Calculated properties

With AM05, we obtain for Ga2AsBi (P-4m2, tetragonal) (-0.75% biaxial strain in the (110) plane) a strain energy of 0.676 meV atom⁻¹ and an average of the two in-plane principal stresses (tension taken as positive) of -0.591 GPa.
With SevenNet-l3i5+D3(BJ) (machine-learned potential), we obtain for HgCd5Se6 (Cm, monoclinic) (+1.2% uniaxial strain along [100]) a strain energy of 0.455 meV atom⁻¹ and a uniaxial normal stress (compression negative) of 0.426 GPa.
With PBEsol, we obtain for ordered Hg0.5Zn0.5Se (P3m1, trigonal) (+4.5% shear strain between [11-20] and [1-100]) a strain energy of 2.669 meV atom⁻¹ and a τ of 0.757 GPa.
Calculations on nickel germanate (Ni2GeO4) (Fd-3m, cubic) (+1.6% biaxial strain in the (001) plane) with rigid-ion Morse (force field) yield a strain energy of 4.264 meV atom⁻¹ and an average of the two in-plane principal stresses (tension taken as positive) of 4.095 GPa.
Calculations on Y2ScInN4 (Cm) (-2% biaxial strain in the (001) plane) with PET-OMAD-S (machine-learned potential) yield a strain energy of 11.69 meV atom⁻¹ and an average of the two in-plane principal stresses (tension taken as positive) of -7.407 GPa.
With PBE, we obtain for LuSi2NbO8 (I-4m2, tetragonal) (+1.2% biaxial strain in the (100) plane) a strain energy of 4.742 meV atom⁻¹ and an average of the two in-plane principal stresses (tension taken as positive) of 5.534 GPa.
Calculations on WHfO4 (Pmn21, orthorhombic) (+1.2% biaxial strain in the (001) plane) with PET-OMat-S (machine-learned potential) (remark: doubtful: it relaxed to a cell whose proportions differ from the given one's by over 8%) yield a strain energy of 2.950 meV atom⁻¹ and an average of the two in-plane principal stresses (tension taken as positive) of 3.148 GPa.
With PET-OMat-S (machine-learned potential), we obtain for PdPt2TiSi4 (Pm, monoclinic) (-4.5% biaxial strain in the (001) plane, other dimensions held) a strain energy of 71.33 meV atom⁻¹ and an average of the two in-plane principal stresses (tension taken as positive) of -18.52 GPa.
With PBE, we obtain for Pt10AuAlP2 (Pmmm) (+1.5% biaxial strain in the (001) plane) a strain energy of 3.806 meV atom⁻¹ and an average of the two in-plane principal stresses (tension taken as positive) of 2.413 GPa.
Calculations on 3C-silicon carbide (+1.2% uniaxial strain along [001]) with EDIP (force field) yield a strain energy of 1.489 meV atom⁻¹ and a uniaxial normal stress (compression negative) of 3.827 GPa.
Calculations on Ga2BP3 (Imm2) (-3% biaxial strain in the (001) plane) with MACE-MPA-0 (machine-learned potential) yield a strain energy of 11.99 meV atom⁻¹ and an average of the two in-plane principal stresses (tension taken as positive) of -3.673 GPa.
With MACE-MPA-0 (machine-learned potential), we obtain for ordered Sn0.5Ge0.5 (R3m, rhombohedral) (+1.6% biaxial strain in the (0001) plane) a strain energy of 3.291 meV atom⁻¹ and an average of the two in-plane principal stresses (tension taken as positive) of 1.087 GPa.